First-principles data

formula	symmetry	case	method	average DOS within approximately ±0.4 eV of the Fermi level [states/eV per atom]
ZrTa₂NbN₄	P6̄m2	Va_N[0] center (next to 3 Nb and 3 Ta), 32 atoms per supercell	PBEsol	0.349